Simulation summary

We ran r2SCAN+rVV10 on the (11-21) surface of C6N16 in P63/m and found that its surface energy is 0.18 J/m². We ran r2SCAN+U+rVV10 on MnCrTeO6 in P2_12_12 and found that its largest atomic moment is 4.12 μB, its magnetisation is 0.00 T and its lead of parallel spins over the best other order is -11 meV per magnetic atom. When Ca3La2Ag3BiF18 in P3 is calculated with PBE0, the computed band gap is 6.29 eV. We ran r2SCAN+rVV10 on In4Sb3Se in I-42m and found that its density is 5.44 g/cm³, its energy above competing phases is 103 meV/atom, its cohesive energy is 2.92 eV/atom and its states at Fermi level is 0.26 per eV per atom. When BaZr2O5 in Pnma (face: (1 0 0)) is calculated with a search for surface states (r2SCAN), the computed part of the gap that surface states fill is 0.44 eV, the computed reach of filled surface states into the gap is 0.02 eV and the computed reach of empty surface states into the gap is 0.41 eV. When cubic zinc peroxide is calculated with r2SCAN, the density is 5.59 g/cm³, the energy above competing phases is 213 meV/atom and the cohesive energy is 3.27 eV/atom. In the lab, ZnO2 (Pa-3) shows a density of 5.5 g/cm³ (298 K). We ran HSE06 on ZnGaAsS in R3m and found that its computed least direct gap is 1.84 eV and its computed band gap with spin-orbit coupling is 1.73 eV. When an interstitial silver atom in Cd5ZnO6 in C2/m is calculated with the study of a defect (r2SCAN, against HSE06's band edges), the defect's formation energy in mid-gap, under the growth that favours it is 2.58 eV and the interstitial's formation energy in mid-gap, from its element is 2.58 eV. We ran r2SCAN+rVV10 on ordered Mg0.8Zn0.2Se in R3m and found that its bulk modulus is 53 GPa. When Ca2Cu3Ge5(001) surface in Ibam is calculated with r2SCAN, the work function is 3.88 eV. We ran r2SCAN+rVV10 on C6O3N6 in P2_1 and found that its formation energy is 0.30 eV per atom. When gamma-In2Se3 in P61 is calculated with r2SCAN+rVV10, the formation energy is -0.67 eV per atom. In the lab, In2Se3 (phase not stated) shows a formation enthalpy of -82 kcal/mol (298 K). We ran r2SCAN on Nb7RhGa24 in P4/mmm and found that its shear modulus is 82 GPa and its Young's modulus is 204 GPa. We ran r2SCAN on the (12-1) surface of Ca7ZnV8O16 in C2/m (remark: may be polar) and found that its surface energy is 1.02 J/m². We ran r2SCAN+U on Ni2V2O7 (nickel pyrovanadate) in P2_1/c and found that its computed least direct gap is 2.82 eV. When the (100) surface of InGa7As8 in F-43m is calculated with r2SCAN, the surface energy is 0.89 J/m². When Sr2Ag3In in Cm is calculated with PBEsol, the formation energy is -0.32 eV per atom. We ran r2SCAN on K2Nb3F9(001) surface in C2/m and found that its ionization potential is 4.13 eV. We ran r2SCAN on V2Ru3Be(01-12) surface in P-3m1 and found that its work function is 3.91 eV. We ran r2SCAN on CeRh3B2(11-21) surface in P6/mmm and found that its surface energy is 1.85 J/m². When TiSiO4 (titanium orthosilicate) in F-43m is calculated with r2SCAN, the volume is 20.5 Å³ per atom. We ran r2SCAN+rVV10 on Ac3Au11 in Immm and found that its formation energy is -0.66 eV per atom. We ran r2SCAN+rVV10 on SbSeI in Pnma and found that its bulk modulus is 21 GPa. When Ca4LaO(BO3)3 (lanthanum calcium oxyborate) in Cm (site: Ca1) is calculated with r2SCAN+U, at the excited state's structure, the depth of Eu²⁺'s 5d level below the conduction band is 0.94 eV. When SrAg2In3 in P6/mmm is calculated with r2SCAN, the net magnetic moment is 0.00 μB per atom. We ran r2SCAN+rVV10 on TaVReS6 in P1 and found that its exfoliation energy is 24.8 meV/Å² and its exfoliation energy without the dispersion term is 5.17 meV/Å². We ran RPA, on RPBE's structures on LiNi3Ga4(11-20) surface in R-3m (sites: 1) and found that its adsorption energy of H in the RPA is -0.13 eV. When GdB in R-3m is calculated with r2SCAN+rVV10, the net magnetic moment is 3.94 μB per atom. We ran r2SCAN on PrCoGe in P4/nmm and found that its shear modulus is 43 GPa and its Young's modulus is 108 GPa. When CaNbO4 in P-1 is calculated with HSE06, the computed least direct gap is 4.77 eV and the computed band gap with spin-orbit coupling is 4.71 eV. We ran the study of a defect (r2SCAN, against HSE06's band edges) on calcium replacing bismuth in orthorhombic bismuth metasilicate in Cmc2_1 and found that its defect's formation energy in mid-gap, under the growth that favours it is 0.37 eV. When α-ferric oxide is calculated with r2SCAN, the largest atomic moment is 3.70 μB, the magnetisation is 0.00 T and the lead of parallel spins over the best other order is -398 meV per magnetic atom. As measured, Fe2O3 (R-3c) has an ordered moment of 5 μB (α, corundum, for Fe, approximate, neutron diffraction) and a saturation magnetisation of 0.00327 T (hematite (α), weak ferromagnetism).